Simulation summary

In experiments on FeTe (P4/nmm), the ordered moment is 2.3 μB (for Fe, approximate). Calculations on iron(II) telluride in P6_3/mmc, No. 194 with SCAN yield a density of states N(E) averaged over approximately EF ± 0.2 eV of 0.870 states/eV per atom, an average electron speed at the Fermi level of 3.661 10⁵ m/s, a spin polarization ratio near the Fermi energy of -44.47 % and a largest local spin magnetic moment μ_spin of 2.708 μB.